| Formula | Space group | System | Method | Result |
|---|---|---|---|---|
| Cd3Zn2S2Te3(100) slab | Imm2 | 6.4-Å-thick slab | r²SCAN | E_surf 0.35 J/m² |
| NbV2Cr21 | C2/m | - | GGA-PBEsol | average volume per atom 11.5 Å³ per atom |
| Zr2Ni2Au(101) slab | P4/mbm | 10.4-Å-thick slab | HSE12s | electronic density of states near the Fermi level (within about 0.2 eV) 0.550 states/eV per atom |
| MnFe2Co4Pd2 | P3m1 | - | HSE | electronic density of states near the Fermi level (within about 0.4 eV) 0.407 states/eV per atom; spin polarization P close to the Fermi level -47.95 %; maximum local spin moment 3.633 Bohr magnetons |